When SrAg2 in P6/mmm is calculated with r²SCAN, the density of electronic states g(E) within roughly 0.2 eV on either side of the Fermi level is 0.367 states/eV per atom, the mean Fermi velocity ⟨vF⟩ is 7.503 10⁵ m/s, the shear modulus (VRH average) is 16.97 GPa, the VRH Young's modulus is 44.92 GPa, the second-order elastic constant C11 is 82.09 GPa and the second-order elastic constant C12 is 51.92 GPa.
We ran HSE on Ir3Te2 in R32 and found that its density of electronic states g(E) within roughly 0.2 eV on either side of the Fermi level is 0.452 states/eV per atom.
We ran GGA-PBEsol on C40 TiSi2 in P6222 (at 1.5 GPa) and found that its density of electronic states g(E) within roughly 0.2 eV on either side of the Fermi level is 0.395 states/eV per atom.
We ran v2-sregTM on Zr2CuAsP in P3m1 and found that its density of electronic states g(E) within roughly 0.2 eV on either side of the Fermi level is 0.462 states/eV per atom.